Calculated properties

r2SCAN predicts that LiRh3Si2 [P-3m1] has a mean Bader basin volume (Li) of 2.7 Å³, a mean Bader basin volume (Rh) of 16.6 Å³ and a mean Bader basin volume (Si) of 10.3 Å³. r2SCAN predicts that W2MoAl8 [C2/m] has an elastic constant (C46) of -19.7 GPa. r2SCAN gives RaGa2O4 [P6_322] a mean electron mass of 0.35 m_e. r2SCAN predicts that HoAuAl [Pnma] has an interband ε2 (3 eV) of 8.9 and an interband ε2 (5 eV) of 8.5.